Calculated properties

Task: estimate the HSE06@PBE result for KYBiTaO6 [P4mm].
Answer: calculated band gap 3.15 eV

Q: What does rev-vdW-DF2 give for Ta3Mo [P2/m]?
A: The calculated band gap is 0.00 eV.

Q: What does HSE06@PBE give for a sheet of GeSb2Se2Te2 (+1.5% uniaxial strain along a shortest lattice vector)?
A: The calculated band gap is 0.78 eV.

Q: What does PBE0@PBE give for CaSrHf2O6 [Amm2]?
A: The calculated band gap is 6.49 eV.

Task: estimate the HSE06 hybrid DFT result for Nb3Mo2N5 [C2/m] (on the lattice of Nb3Cr2N5).
Answer: calculated band gap 0.00 eV

Q: What does MS2 give for AuCu3Sn4 [C2/m]?
A: The calculated band gap is 0.00 eV.

Task: estimate the r2SCAN meta-GGA result for PbSnSSe [Pmm2] (-4.5% uniaxial strain along [001], other dimensions held).
Answer: calculated band gap 0.00 eV

Task: estimate the HSE06 hybrid DFT result for MgSe2 [P63/mmc].
Answer: calculated band gap 0.71 eV

Task: estimate the DFT (PBE) result for In2AlGaS6 [Cm].
Answer: calculated band gap 1.17 eV

Q: What does r2SCAN meta-GGA give for GeSiO3 [Amm2]?
A: The calculated band gap is 3.20 eV.

Task: estimate the DFT-LDA result for arsenic monoselenide (AsSe) [Fm-3m].
Answer: calculated band gap 0.00 eV
Experiment gives AsSe (amorphous) an optical gap of 1.55 eV (298 K, photon energy where absorption coefficient is about 8 cm-1, optical transmission).

Q: What does DFT-LDA give for Zr2Ge2TeO [P4mm] (at 10 GPa)?
A: The calculated band gap is 0.00 eV.